First-principles data

An O atom (bonded to 4 Zn at 1.95 to 2.12 Å) in amorphous In-Ga-Zn oxide (In:Ga:Zn = 1:3:6) (defect-free, quenched sample 7) was studied in HSE06 on r2SCAN geometries (remark: such values missed their lab check; a learned potential made the glass), where its ¹⁷O quadrupolar coupling constant C_Q equals 4.52 MHz.
Within LAK on r2SCAN geometries, an O atom (bonded to 3 Ga and 1 Zn; 2.69 Å from the defect) at an O vacancy (charge 0; the missing O was bonded to 2 Ga and 1 Zn; nearest metals Ga at 1.4 Å, Ga at 1.5 Å, Zn at 2.1 Å, Zn at 3.1 Å and Ga at 3.1 Å) in amorphous Ga-Zn-O with Ga:Zn = 2:1 (remark: such values missed their lab check; a learned potential made the glass) is found to have a ¹⁷O quadrupolar coupling constant C_Q of 3.06 MHz.
Within HSE06 on r2SCAN geometries, an O atom (bonded to 2 Ga and 2 Zn at 1.84 to 2.18 Å) in amorphous InGaZnO_x (In/Ga/Zn molar ratio 3/2/1) (non-defective cell, melt-quench realization 7) (remark: such values missed their lab check; a learned potential made the glass) is found to have a ¹⁷O quadrupolar coupling constant C_Q of 3.28 MHz.
Within HSE06 on r2SCAN geometries, an O atom (bonded to 1 In and 3 Zn; 3.04 Å from the defect) at interstitial H (charge -1; as a hydroxyl; nearest metals In at 2.2 Å, Zn at 2.3 Å, Zn at 2.3 Å, Zn at 2.5 Å and Zn at 2.8 Å) in amorphous In-Zn-O with In:Zn = 1:1 (remark: such values missed their lab check; a learned potential made the glass; it may ionize in a larger cell; metals trap two of the electrons, and in HSE06 such forms are almost never as stable as charge +1) is found to have a ¹⁷O quadrupolar coupling constant C_Q of 2.02 MHz.
An O atom (bonded to 2 In and 1 Ga; 3.83 Å from the defect) at an O vacancy (charge +2; the missing O was bonded to 2 In and 2 Ga; nearest metals Ga at 2.3 Å, In at 2.4 Å, Ga at 2.4 Å, In at 2.4 Å and Ga at 3.3 Å) in amorphous In-Ga-O with In:Ga = 1:2 was studied in LAK on r2SCAN geometries (remark: such values missed their lab check; a learned potential made the glass), where its ¹⁷O quadrupolar coupling constant C_Q equals 5.45 MHz.
Within LAK on r2SCAN geometries, an O atom (of a hydroxyl; neighbours Ga at 1.89 Å (which has 4 O), Ga at 2.03 Å (6 O); H at 0.974 Å; 0.97 Å from the defect) at interstitial H (charge +1; as a hydroxyl; nearest metals Ga at 2.3 Å, Ga at 2.5 Å, Ga at 2.5 Å, Ga at 2.7 Å and Ga at 3.2 Å) in amorphous In-Ga-O with In:Ga = 1:5 (remark: such values missed their lab check; a learned potential made the glass; the sign means little, as η is near 1) is found to have a ¹⁷O quadrupolar coupling constant C_Q of 6.89 MHz and an electric field gradient asymmetry parameter of 0.91.
Within LAK on r2SCAN geometries, an O atom (bonded to 4 In; 3.57 Å from the defect) at interstitial H (charge +1; as a hydroxyl; nearest metals In at 2.6 Å, In at 2.8 Å, In at 2.9 Å, In at 2.9 Å and In at 3.1 Å) in amorphous In-Zn oxide (In:Zn = 5:1) (remark: such values missed their lab check; a learned potential made the glass; the sign means little, as η is near 1) is found to have a ¹⁷O quadrupolar coupling constant C_Q of 2.05 MHz.
An O atom (bonded to 1 In and 2 Ga; 2.98 Å from the defect) at an O vacancy (charge +2; the missing O was bonded to 2 Ga and 1 Zn; nearest metals Ga at 1.9 Å, Zn at 2.1 Å, Ga at 2.6 Å, Ga at 3.4 Å and Ga at 3.4 Å) in amorphous InGaZnO_x (In/Ga/Zn molar ratio 1/4/1) was studied in LAK on r2SCAN geometries (remark: such values missed their lab check; a learned potential made the glass; includes a lasting rearrangement of the glass), where its ¹⁷O quadrupolar coupling constant C_Q equals 4.50 MHz.